With DFT-HSE06, we obtain for Ag<sub>2</sub>Ge<sub>2</sub>O<sub>7</sub> (C2/c, No. 15) a calculated band gap of 1.81 eV.
When Al0.5In0.5N (alloy, wurtzite, P63mc) is measured, the optical gap is 2.56 eV (film, sputtered on sapphire, degenerate n-type 10^20-10^21 cm-3, Burstein-Moss shifted). Calculations on InAlN2 (I-42d) with DD-RSH-CAM with spin-orbit coupling yield a calculated band gap of 2.94 eV.
Calculations on Rb<sub>3</sub>Mo<sub>2</sub>O<sub>8</sub> (rubidium molybdenum oxide) (C2/c, No. 15) with r²SCAN+U yield a calculated band gap of 1.72 eV.
Calculations on Al<sub>5</sub>P<sub>3</sub>Te<sub>3</sub> (Cc, No. 9) with DFT-HSE06 yield a calculated band gap of 1.27 eV.
With DFT-HSE06, we obtain for ZnInSbO5 (Cmc21) a calculated band gap of 2.77 eV.
Calculations on Ba<sub>4</sub>Ge<sub>5</sub>O<sub>22</sub>Ti<sub>4</sub> (C2/m, No. 12) with DFT-HSE06 yield a calculated band gap of 4.04 eV.
Calculations on TiSi31C32 (P-43m) with DD-r²SCANH yield a calculated band gap of 2.65 eV.
Calculations on Ba<sub>7</sub>ZnIr<sub>8</sub>F<sub>48</sub> (barium zinc iridium fluoride) (P1, No. 1) with DFT-HSE06 yield a calculated band gap of 1.93 eV.
With G0W0 with spin-orbit coupling, we obtain for Ga(SO4)F (C2/c) a calculated band gap of 8.41 eV.
With DD-r²SCANH with spin-orbit coupling, we obtain for Cu3Cd2Zn2Al3Te8Se2 (P1) a calculated band gap of 1.96 eV.
With HSE06 with spin-orbit coupling, we obtain for W3SeS5 (Cmc21) a calculated band gap of 1.44 eV.
Calculations on N<sub>4</sub>Si<sub>2</sub>W (P-6m2, No. 187) with DFT-HSE06 yield a calculated band gap of 2.57 eV.